DFT results

crystal	system	functional	remark	result
Ba-doped monoclinic ZrO2 (P21/c) with Ba on 6.25% of cation sites and charge-compensating vacancies on 3.12% of O sites	stress-free, one quasi-random Zr30Ba2O62 cell	HSE06 on r2SCAN+rVV10 geometries	not checked against measurements	calculated energy gap (counting any defect levels) 5.29 eV
perovskite-structured SrHfO3	stress-free, space group Pnma	HSE06 on r2SCAN+rVV10 geometries	not checked against measurements	calculated energy gap 5.86 eV
aluminum-doped Hf0.5Zr0.5O2 in the polar Pca2_1 phase, Al on 6.25% of cation sites with compensating V_O on 1.56% of O sites	(001) film at -1% biaxial strain, one quasi-random Hf15Zr15Al2O63 cell, lowest unconstrained path found for polarization reversal in 32 formula units	HSE06 on r2SCAN+rVV10 geometries	-	calculated energy gap (at the transition state) 5.12 eV
Ca-doped monoclinic ZrO2 (P21/c) with Ca on 3.12% of cation sites and charge-compensating vacancies on 1.56% of O sites	clamped to the polar phase's (111) plane at +1% biaxial strain, in its own lowest orientation, one quasi-random Zr31CaO63 cell	PBEsol	not checked against measurements	calculated energy gap (counting any defect levels) 3.57 eV
(Zn, Ta)-codoped AlN in the rocksalt structure (4.17% and 2.08% of cation sites, respectively)	stress-free, one quasi-random Al45Zn2TaN48 cell	HSE06 on r2SCAN+rVV10 geometries	this method missed its lab check	calculated energy gap (counting any defect levels) 3.24 eV
barium-doped HfO2 in the polar Pca2_1 phase, Ba on 3.12% of cation sites with compensating V_O on 1.56% of O sites	clamped to the polar phase's (111) plane at -1% biaxial strain, in its own lowest orientation, one quasi-random Hf31BaO63 cell	HSE06 on r2SCAN+rVV10 geometries	not checked against measurements	calculated energy gap (counting any defect levels) 5.56 eV
rutile TiO2 with 2 Y for Ti and 1 O vacancy in 16 formula units	lowest arrangement found, stress-free, space group P1	LDA	not checked against measurements; the rutile cell is partly reconstructed; the rutile cell can't hold a distortion that may lower it	calculated energy gap 2.11 eV
wurtzite Al0.67Sc0.33N with Lu on 2.08% of the cation sites	stress-free, one quasi-random Al31Sc16LuN48 cell, lowest unconstrained path found for polarization reversal in 48 formula units	HSE06 on r2SCAN+rVV10 geometries	-	calculated energy gap (at the transition state) 3.93 eV
SrTiO3 in the perovskite structure with 1 vacant Ti site and 2 vacant O sites for every 8 formula units	lowest arrangement found, stress-free, space group P1	DD-PBE0 on r2SCAN+rVV10 geometries	not checked against measurements	calculated energy gap 3.45 eV
Sn-substituted Pca2₁ HfO2, 6.25% of cation sites	(111) film at -2% biaxial strain, one quasi-random Hf30Sn2O64 cell	r2SCAN	not checked against measurements	calculated energy gap (counting any defect levels) 4.56 eV
R-type WSe2 homobilayer with AbA BcB stacking	under a vertical pressure of 1 GPa, sites lettered from the bottom, anions in capitals	r2SCAN+rVV10	not checked against measurements	calculated energy gap 1.45 eV
La-doped monoclinic HfO2 (P21/c) with La on 6.25% of cation sites and charge-compensating vacancies on 1.56% of O sites	clamped to the polar phase's (001) plane at +2% biaxial strain, in its own lowest orientation, one quasi-random Hf30La2O63 cell	HSE06 on r2SCAN+rVV10 geometries	not checked against measurements	calculated energy gap (counting any defect levels) 5.07 eV
Yb-substituted GaN in the zinc blende structure, with an Yb cation site fraction of 8.33%	stress-free, one quasi-random Ga44Yb4N48 cell	PBEsol	the same calculation in HSE06 missed its lab check; 4f levels left out	calculated energy gap (counting any defect levels) 1.79 eV
Gd-doped monoclinic HfO2 (P21/c) with Gd on 6.25% of cation sites and charge-compensating vacancies on 1.56% of O sites	clamped to the polar phase's (111) plane at +2% biaxial strain, in its own lowest orientation, one quasi-random Hf30Gd2O63 cell	HSE06 on r2SCAN+rVV10 geometries	not checked against measurements; 4f levels left out	calculated energy gap (counting any defect levels) 5.35 eV
(100) 180° DW in the tetragonal phase of PbTiO3	held at its room-temperature lattice	HSE06 on r2SCAN+rVV10 geometries	not checked against measurements	calculated energy gap (of a single domain, on the supercell's k-mesh) 2.91 eV; calculated energy gap (with the walls, on the supercell's k-mesh) 2.97 eV; VBM shift relative to a single domain -0.05 eV; conduction band edge relative to a single domain's 0.01 eV
parallel-stacked bilayer BN (Ab Bc registry)	under a vertical pressure of 8 GPa, sites lettered from the bottom, anions in capitals	r2SCAN+rVV10	not checked against measurements	calculated energy gap 4.96 eV